We ran MACE-MPA-0+D3(BJ) (machine-learned potential) on neutral V_N in 2H-aluminum nitride (under -0.5% of biaxial strain in the (0001) plane, 36-atom cell, N-rich) and found that its formation enthalpy is 5.6 eV.